transition-state theory on rev-vdW-DF2//r2SCAN+rVV10 gives H2 adsorbed on AlN(0001), with NH2 on three in four of the top Al atoms and NH3 on the rest, carrying the product of N-H* + Ru(EtCp)(dmpd) → N-Ru(EtCp)* + Hdmpd (1.00 nm² cell, gas at 10 Pa) (remark: not checked against measurements; the polar slab has an unscreened field; the precursor's own reaction is doubtful) a base-10 logarithm of the equilibrium fractional coverage of the intact adsorbate at 250 °C, without reactions of -6.4.
transition-state theory on HSE06-D3(BJ)//r2SCAN+rVV10 predicts that MoCl5 adsorbed on a full inhibitor layer of aniline (bound by aniline + OH* → C6H6N* + H2O; 3.3 per nm²), less one molecule per cell, on hydroxylated hexagonal La2O3(0001), with 10.0 OH per nm² (1.20 nm² cell, gas at 10 Pa) (remark: not checked against measurements; the adsorbed precursor is ionized, so this holds only at about one per cell; the slab has a lower form; the surface has many forms, and lower ones may exist; with estimated vibrations) has a base-10 logarithm of the equilibrium fractional coverage of the intact adsorbate at 400 °C, without reactions of -0.2.
transition-state theory on optB88-vdW//r2SCAN+rVV10 predicts that tricarbonyl(trimethylenemethane)ruthenium adsorbed on a full inhibitor layer of phenol (bound by phenol → C6H5O* + ½ H2; 5.6 per nm²) on TiN (100), bare (1.78 nm² cell, gas at 10 Pa) (remark: not checked against measurements; with estimated vibrations) has a base-10 logarithm of the equilibrium fractional coverage of the intact adsorbate at 250 °C, without reactions of -9.4.
transition-state theory on optB88-vdW//r2SCAN+rVV10 gives tricarbonyl(trimethylenemethane)ruthenium adsorbed on a full inhibitor layer of (dimethylamino)trimethylsilane (bound by SiMe3(NMe2) + H* → SiC3H9* + C2H7N; 3.1 per nm²), less one molecule per cell, on hydroxylated m-HfO₂(-111) (2.3 terminal OH/nm², 2.3 bridging OH/nm²) (1.31 nm² cell, gas at 10 Pa) (remark: not checked against measurements; the reference layer relaxed to a lower form; with estimated vibrations) a base-10 logarithm of the equilibrium fractional coverage of the intact adsorbate at 250 °C, without reactions of -9.0.
transition-state theory on ωB97M-V//r2SCAN+rVV10 gives (cyclopentadienyl)tris(dimethylamido)hafnium adsorbed on β-Si₃N₄(0001) surface terminated with 6.0 Si-H and 6.0 NH groups per nm² (1.50 nm² cell, gas at 10 Pa) (remark: not checked against measurements) a base-10 logarithm of the equilibrium fractional coverage of the intact adsorbate at 250 °C, without reactions of -6.8.
transition-state theory on rev-vdW-DF2//r2SCAN+rVV10 predicts that MoO2Cl2 adsorbed on a full inhibitor layer of bis(dimethylamino)dimethylsilane (bound by SiMe2(NMe2)2 → SiC4H12N* + C2H6N*; 1.3 per nm²), less one molecule per cell, on distorted cubic TaN(100), bare (1.54 nm² cell, gas at 10 Pa) (remark: not checked against measurements; its electronic state is in doubt; the ideal slab's distortion is peculiar to this cell; with estimated vibrations) has a base-10 logarithm of the equilibrium fractional coverage of the intact adsorbate at 400 °C, without reactions of 0.0.
transition-state theory on optB88-vdW//r2SCAN+rVV10 gives (cyclopentadienyl)tris(dimethylamido)hafnium adsorbed on a full inhibitor layer of benzenethiol (bound by PhSH → C6H5S* + ½ H2; 1.9 per nm²) on bare Ru(0001) (1.57 nm² cell, gas at 10 Pa) (remark: not checked against measurements; with estimated vibrations) a base-10 logarithm of the equilibrium fractional coverage of the intact adsorbate at 250 °C, without reactions of -6.2.
transition-state theory on optB88-vdW//r2SCAN+rVV10 predicts that MoCl5 adsorbed on a full inhibitor layer of phenol (bound by phenol + OH* → C6H5O* + H2O; 4.1 per nm²) on amorphous SiO₂ with 4.1 OH/nm² (1.45 nm² cell, gas at 10 Pa) (remark: not checked against measurements; one patch of a glass that a learned potential made; the slab has a lower form; with estimated vibrations) has a base-10 logarithm of the equilibrium fractional coverage of the intact adsorbate at 400 °C, without reactions of -7.0.
transition-state theory on rev-vdW-DF2//r2SCAN+rVV10 predicts that HfCl4 adsorbed on a full inhibitor layer of ethanol (bound by EtOH + OH* → C2H5O* + H2O; 3.4 per nm²) on amorphous MoO₃ surface bearing 4.1 OH groups per square nanometer, a model of the native oxide on Mo metal (1.46 nm² cell, gas at 10 Pa) (remark: not checked against measurements; one patch of a glass that a learned potential made; with estimated vibrations) has a base-10 logarithm of the equilibrium fractional coverage of the intact adsorbate at 250 °C, without reactions of -0.3.
transition-state theory on HSE06-D3(BJ)//r2SCAN+rVV10 gives H2 adsorbed on Cu2O(100) with 5.6 bridging OH per nm² (a model of copper's native oxide), carrying the product of O-H* + Ru(dmpd)2 → O-Ru(dmpd)* + Hdmpd (1.43 nm² cell, gas at 10 Pa) (remark: not checked against measurements; a bond of the adsorbed molecule is much longer than in the gas; the precursor's own reaction is doubtful; the reference surface relaxed to a lower form) a base-10 logarithm of the equilibrium fractional coverage of the intact adsorbate at 250 °C, without reactions of -10.1.
transition-state theory on optB88-vdW//r2SCAN+rVV10 gives tetrakis(dimethylamido)hafnium adsorbed on a full inhibitor layer of aniline (bound by aniline → C6H6N* + ½ H2; 3.4 per nm²) on bare WC(0001), ending in W (0.88 nm² cell, gas at 10 Pa) (remark: not checked against measurements; crowded by its periodic images; the layer has a lower form; with estimated vibrations) a base-10 logarithm of the equilibrium fractional coverage of the intact adsorbate at 250 °C, without reactions of -4.3.
transition-state theory on r2SCAN+rVV10 predicts that MoF6 adsorbed on a full inhibitor layer of butylphosphonic acid (bound by BuPO3H2 → PC4H10O3* + ½ H2; 5.9 per nm²) on bare Mo(110) (1.54 nm² cell, gas at 10 Pa) (remark: not checked against measurements; each molecule is taken to wait as the bound ion; the adsorbed precursor is ionized, so this holds only at about one per cell; with estimated vibrations) has a base-10 logarithm of the equilibrium fractional coverage of the intact adsorbate at 400 °C, without reactions of -0.9.
transition-state theory on ωB97M-V//r2SCAN+rVV10 predicts that tetrakis(dimethylamido)hafnium adsorbed on a full inhibitor layer of butanethiol (bound by BuSH + NH2* → C4H9S* + NH3; 3.4 per nm²) on Si(100)(2×1) saturated with one NH₂/H pair per dimer (all NH₂ on one side of the row) (1.18 nm² cell, gas at 10 Pa) (remark: not checked against measurements; with estimated vibrations) has a base-10 logarithm of the equilibrium fractional coverage of the intact adsorbate at 250 °C, without reactions of -8.9.
transition-state theory on optB88-vdW//r2SCAN+rVV10 predicts that MoO2Cl2 adsorbed on a full inhibitor layer of butylphosphonic acid (bound by BuPO3H2 → PC4H10O3* + H*; 3.8 per nm²), less one molecule per cell, on clean C54-TiSi₂(001) (1.57 nm² cell, gas at 10 Pa) (remark: not checked against measurements; the slab has a lower form; with estimated vibrations) has a base-10 logarithm of the equilibrium fractional coverage of the intact adsorbate at 400 °C, without reactions of -2.9.
transition-state theory on r2SCAN+rVV10 gives tetrakis(dimethylamido)hafnium adsorbed on a full inhibitor layer of hexanethiol (bound by HexSH → C6H13S* + ½ H2; 6.1 per nm²) on clean (110) facet of W (1.48 nm² cell, gas at 10 Pa) (remark: not checked against measurements; with estimated vibrations) a base-10 logarithm of the equilibrium fractional coverage of the intact adsorbate at 250 °C, without reactions of -11.1.
transition-state theory on r2SCAN+rVV10 predicts that H2 adsorbed on a full inhibitor layer of ethanol (bound by EtOH + OH* → C2H5O* + H2O; 4.7 per nm²) on amorphous Ta2O5 with 4.7 OH per nm² (1.27 nm² cell, gas at 10 Pa) (remark: this method missed its lab check on layers' densities and losses; one patch of a glass that a learned potential made; the slab has a lower form) has a base-10 logarithm of the equilibrium fractional coverage of the intact adsorbate at 250 °C, without reactions of -7.6.